Measurements on SrSO4 (phase not stated) find a density of 3.96 g/cm³ (orthorhombic). r2SCAN meta-GGA gives SrSO$_{4}$ (strontium sulfate) (#121) a density of 3.56 g/cm^3, an E$_{hull}$ (compound itself excluded from the hull) of 19 meV/atom and a cohesive energy per atom of 5.09 eV atom⁻¹.
r²SCAN+rVV10 gives BaScSi (P4/nmm) a volume of 28.9 A^3/atom.
optB86b-vdW gives the (0001) surface of BiSbBr6 (R3) a surface energy per unit area of 0.12 J/m².
GGA-PBE gives F–Si–O–Si(CH2)(O)–NH2 dimers at −1% strain a strain and steric energy of 1.30 eV per dimer and an IP of 4.18 eV.
HSE06 hybrid DFT predicts that Tb$_{3}$CuSnS$_{7}$ (#173) (remark: 4f levels left out) has a calculated smallest direct band-gap energy E$_{g}$,dir of 2.56 eV.
GGA-PBE predicts that a (001) slab of CsRh$_{2}$Si$_{2}$ (#139) (different surface termination) has a surface energy per unit area of 0.46 J/m².
r²SCAN+rVV10 predicts that LuBiCl6 (R-3) has a volume of 27.1 A^3/atom.
Measurements on SnO2 (tetragonal, P42/mnm) find a formation enthalpy of -577.63 kJ/mol (298 K). r²SCAN+rVV10 predicts that alpha-PbO2-type SnO2 (Pbcn) has an enthalpy of formation of -1.94 eV atom⁻¹.
the study of doping limits (r²SCAN, against HSE06's band edges) predicts that wurtzite GaN (P63mc) has an n-type pinning energy below the CBM of -1.29 eV and a p-type doping limit above the VBM of 0.07 eV.
r2SCAN meta-GGA gives a (010) slab of Ba$_{2}$PtAg (#31) a surface energy per unit area of 0.52 J/m².
r2SCAN meta-GGA gives AcPd2Si2 (I4/mmm) an enthalpy of formation of -0.88 eV atom⁻¹.
GGA-PBE gives a (001) slab of LaSn (#63) a work function of 3.12 eV.
GGA-PBE gives H in Ir containing 100 ppm Pd at 490 °C a migration barrier of 0.453 eV and a binding energy of the trap of 0.179 eV.
r2SCAN meta-GGA predicts that CaNd8S9F8 (I4mm) has a volume of 18.8 A^3/atom.
r2SCAN meta-GGA gives Mg$_{2}$Rh$_{2}$Al (#139) a volume of 15.3 A^3/atom.
r2SCAN meta-GGA gives hydrogen at an interstitial site (H$_\text{i}$) in Tm$_{3}$Y$_{2}$Pd$_{2}$Tl (#121) (remark: 4f moments left out) a binding energy of an extra hydrogen atom to the host lattice of 1.25 eV, a ΔV$_{rel}$(H_i) of -0.1 Å^3 and a M$_{tot}$(host cell + one H atom) − M$_{tot}$(host cell) of -1.33 μB.